{"compound": "Nb2RhPd6", "space_group": "C2/m", "method": "r²SCAN", "absorptive part of the interband relative permittivity at 0.5 eV": 86, "absorptive part of the interband relative permittivity at 0.75 eV": 55, "absorptive part of the interband relative permittivity at 1 eV": 47, "absorptive part of the interband relative permittivity at 1.25 eV": 44, "absorptive part of the interband relative permittivity at 1.5 eV": 38, "absorptive part of the interband relative permittivity at 2 eV": 31}
{"compound": "Sc5Ni2", "space_group": "C2/c, No. 15", "method": "r²SCAN", "absorptive part of the interband relative permittivity at 3 eV": 12, "absorptive part of the interband relative permittivity at 5 eV": 4.9}